Simulation summary

When CeOs4B4 [P42/n] is calculated with r²SCAN, the elastic constant (C16) is 23.9 GPa.

When monoclinic Rb2Se2O7 [C2/c] is calculated with r²SCAN, the elastic constant (C46) is -2.2 GPa.

When triclinic La5Y11O24 [P1] is calculated with r²SCAN, the elastic constant (C44) is 58.2 GPa, the elastic constant (C55) is 52.8 GPa, the elastic constant (C66) is 53.5 GPa, the elastic constant (C14) is -0.2 GPa, the elastic constant (C15) is -0.9 GPa and the elastic constant (C16) is 0.5 GPa.

When tetragonal Cu2AuZn [I-4m2] is calculated with r²SCAN, the elastic constant (C11) is 173 GPa, the elastic constant (C12) is 137 GPa, the elastic constant (C13) is 135 GPa, the elastic constant (C33) is 179 GPa, the elastic constant (C44) is 56.8 GPa and the elastic constant (C66) is 64.7 GPa.